DFT (r2SCAN) run on GaZnAg, thin (11-20)-oriented layer, thickness: approx. 9 Å (remark: doubtful) finished: density of states N(E) averaged over approximately EF ± 0.2 eV = 0.301 states/eV per atom
HSEsol run on Ti2Al3 (P4/m) finished: density of states N(E) averaged over approximately EF ± 0.2 eV = 0.461 states/eV per atom
DFT (PBEsol) run on GdScSi (I4/mmm), (100) surface, 8.3 Å film finished: density of states N(E) averaged over approximately EF ± 0.2 eV = 1.293 states/eV per atom, spin polarization around the Fermi energy = 11.69 %, maximum site-projected spin moment = 7.242 Bohr magnetons
SOGGA run on Ni2CuIn2, (11-20) film, about 8 Å thick (on the ordered crystal's own axes), with Sn for the outermost In finished: density of states N(E) averaged over approximately EF ± 0.2 eV = 0.673 states/eV per atom
DFT (r2SCAN) run on AlCo2Ge2, thin (0001)-oriented layer, thickness t ≈ 9 Å (ordered-cell indices), Si substitution at the outermost Ge sites finished: density of states N(E) averaged over approximately EF ± 0.2 eV = 0.295 states/eV per atom
DFT (r2SCAN) run on La4Mg3Ge(110) surface (P4/mmm), 13.9 Å thick layer finished: density of states N(E) averaged over approximately EF ± 0.2 eV = 0.872 states/eV per atom
DFT (r2SCAN) run on CaTaGe (P4/nmm), (101) surface, 7.2 Å film finished: density of states N(E) averaged over approximately EF ± 0.2 eV = 0.618 states/eV per atom
HSE06+D3(BJ) run on TiZrTaSe6 (R3), sheet, 1 layer (remark: doubtful) finished: density of states N(E) averaged over approximately EF ± 0.2 eV = 0.365 states/eV per atom